## Cs<sub>2</sub>ScCoBr<sub>6</sub> (space group P-3m1, no. 164), neutral V<sub>Cs</sub> center, 30-atom cell
B3LYP results
calculated largest energy gap near the Fermi level: 1.899 eV
calculated energy separation between the highest filled and lowest empty states: 0.558 eV
net spin magnetization integrated over the cell: 7 Bohr magnetons
maximum local spin moment: 2.155 Bohr magnetons

## AsSe<sub>2</sub>, neutral V<sub>As</sub> center in a sheet, 30-atom cell
PBEsol results
calculated largest energy gap near the Fermi level: 0.536 eV
calculated energy separation between the highest filled and lowest empty states: 0.000 eV